Computed values

r2SCAN+rVV10 gives a surface Hf atom (bonded to 6 O, and to N of the adsorbate; 1.0 Å below the adsorbate-free surface's top heavy atom) beside the adsorbed product of the step O-H* + Sn(NMe2)4 → O-Sn(NMe2)3* + HNMe2 on hydroxylated monoclinic HfO2(001), with 7.6 bridging OH per nm² (coverage 0.95 per nm²) (remark: the product may have lower forms) a shortest Hf-O bond distance of 2.00 Å, a maximum Hf–O bond length of 2.40 Å and a d(Hf–N_ads) of 2.48 Å.